Simulation summary

HISS gives a single oxygen vacancy with an added NH unit near the amorphous HfO2/amorphous In2O3 heterointerface (a-In2O3 side of interface 1, d = 1.3 Å) (remark: one site in one model; one charge is only metastable; the glass itself may hold the carrier; the passivant doesn't stay bonded at the defect; a nearby site is lower; a lower state of another sort isn't counted; includes a wider rearrangement of the stack; its depth differs with its charge; the same calculation in HSE06 missed its lab check) an ε(+4/+3) − E_VBM, a-In2O3 of 3.30 eV.